First-principles data

SevenNet-0 (machine-learned potential) gives a (1 0 0) slab of Zr$_6$CN$_5$ in C2/m (thickness t = 14.7 Å) a surface energy σ of 2.0 J m⁻².